Computed values

We ran HSE06 on Rb2AuI (space group Fm-3m) and found that its formation energy is -0.92 eV/atom.

When HfMoS3Te (space group P3m1) is calculated with r2SCAN+rVV10, the formation energy is -1.13 eV/atom.

We ran HSE06 on TaV2Ru3Co3Pt3 (space group P-1) and found that its formation energy is -0.24 eV/atom.

When BeCuP (space group P63mc) is calculated with r²SCAN, the formation energy is -0.18 eV/atom.

When CsRbCaBrI3 (space group Imm2) is calculated with PBEsol, the formation energy is -1.82 eV/atom.

We ran WC on W3Ru (space group Pm-3n) (remark: doubtful: it includes the strain energy of another functional's geometry) and found that its formation energy is 0.09 eV/atom.

When Pb3ZnSe4 (space group Amm2) is calculated with PET-OMat-S (machine-learned potential), the formation energy is -0.50 eV/atom.

We ran r²SCAN on Zr2V2CN3 (space group Cmmm) (remark: doubtful: two programs disagree under PBEsol) and found that its formation energy is -1.30 eV/atom.

We ran r²SCAN on ordered Zn0.75Cd0.25Sn2 (space group Pm-3m) and found that its formation energy is 0.15 eV/atom.

When AuPt2Zn (space group P4/mmm) is calculated with PBEsol, the formation energy is -0.25 eV/atom.

When LiTiPtIn (space group F-43m) is calculated with MS-B86bl, the formation energy is -0.72 eV/atom.

We ran LDA on ScZr5 (space group P-62m) (remark: doubtful: it includes the strain energy of another functional's geometry) and found that its formation energy is 0.01 eV/atom.

When ordered CGe0.5Si4.5 (space group P3m1) is calculated with PBEsol, the formation energy is 0.30 eV/atom.

When LaTaGe (space group P4/nmm) is calculated with OFR2, the formation energy is -0.56 eV/atom.

We ran PBEsol on GaAl4N2As3 (space group I-4m2) and found that its formation energy is -0.50 eV/atom.

When ordered SiSe1.5S0.5 (space group C2) is calculated with PBEsol+D3(BJ), the formation energy is -0.46 eV/atom.

We ran rMS-RPBEl on LaZr3 (space group Pmm2) and found that its formation energy is 0.16 eV/atom.

When SrPbHf2S6 (space group Imm2) is calculated with MACE-MPA-0 (machine-learned potential), the formation energy is -1.42 eV/atom.

We ran LDA on ordered TlCu3Se0.5S1.5 (space group Cm) and found that its formation energy is -0.26 eV/atom.

When Zn4SSeTe2 (space group R3m) is calculated with HSE06, the formation energy is -0.72 eV/atom.

We ran rMS-RPBEl on monocalcium aluminate (space group P21/m) and found that its formation energy is -2.92 eV/atom. Experiment gives CaAl2O4 (amorphous) a formation enthalpy of -550 kcal/mol.

When Hf3VC4 (space group Pm-3m) is calculated with LDA, the formation energy is -0.82 eV/atom.

We ran PBEsol on Pt2CuAl2 (space group P3m1) and found that its formation energy is -0.66 eV/atom.

We ran rVV10 on K2ThI2Br4 (space group C2/m) and found that its formation energy is -1.91 eV/atom.